Calculated properties

Within HSE06, Al on Si's site next to a vacancy of Si in diamond cubic Si [Fd-3m] (in its lowest form at each charge) (remark: the spin is unsure) is found to have a change in formation energy at a hydrostatic volume change of -1.5% (charge -1, Fermi level at the valence band top) of -203 meV, a change in formation energy at a hydrostatic volume change of +1.5% (charge -1, Fermi level at the valence band top) of 160 meV, a change in formation energy at -2% biaxial strain in the (001) plane in the most favourable orientation (charge -1, Fermi level at the valence band top) of -488 meV, a change in formation energy at -1% strain under uniaxial stress along [110] in the most favourable orientation (charge -1, Fermi level at the valence band top) of -217 meV and a change in formation energy at +1% strain under uniaxial stress along [110] in the most favourable orientation (charge -1, Fermi level at the valence band top) of -34 meV.

Within HSE06, Be on Si's site next to Be on Si's site in 4H-SiC [P63mc] (in its lowest form at each charge) (remark: not checked against measurements) is found to have a change in formation energy at a hydrostatic volume change of -1.5% (charge 0) of -18 meV, a change in formation energy at a hydrostatic volume change of +1.5% (charge 0) of 4 meV, a change in formation energy at -1% strain under uniaxial stress along [100] in the most favourable orientation (charge 0) of -82 meV and a change in formation energy at +1% strain under uniaxial stress along [100] in the most favourable orientation (charge 0) of -16 meV.

Within HSE06, a Ta interstitial in corundum (Al<sub>2</sub>O<sub>3</sub>) (global-minimum configuration found for each charge state) (remark: the supercell may bias an open shell's anisotropy; not checked against measurements) is found to have a change in formation energy at a hydrostatic volume change of -1.5% (charge +1, Fermi level at the valence band top) of 554 meV, a change in formation energy at a hydrostatic volume change of +1.5% (charge +1, Fermi level at the valence band top) of -544 meV, a change in formation energy at -2% biaxial strain in the (001) plane (charge +1, Fermi level at the valence band top) of 1198 meV, a change in formation energy at +2% biaxial strain in the (001) plane (charge +1, Fermi level at the valence band top) of -928 meV, a change in formation energy at -1% strain under uniaxial stress along [100] (charge +1, Fermi level at the valence band top) of 203 meV and a change in formation energy at +1% strain under uniaxial stress along [100] (charge +1, Fermi level at the valence band top) of -173 meV.

Within HSE06, the Sc-H pair (Sc<sub>Hf</sub>–H<sub>i</sub>) in HfZrO<sub>4</sub> [#7] (alloy with ordered site occupancies, energetically preferred defect structure taken separately for each charge) (remark: not checked against measurements) is found to have a change in formation energy at a hydrostatic volume change of -1.5% (charge -2, Fermi level at the valence band top) of 86 meV, a change in formation energy at a hydrostatic volume change of +1.5% (charge -2, Fermi level at the valence band top) of -77 meV, a change in formation energy at -2% biaxial strain in the (001) plane (charge -2, Fermi level at the valence band top) of -13 meV, a change in formation energy at +2% biaxial strain in the (001) plane (charge -2, Fermi level at the valence band top) of -44 meV, a change in formation energy at -1% strain under uniaxial stress along [100] (charge -2, Fermi level at the valence band top) of -65 meV and a change in formation energy at +1% strain under uniaxial stress along [100] (charge -2, Fermi level at the valence band top) of 56 meV.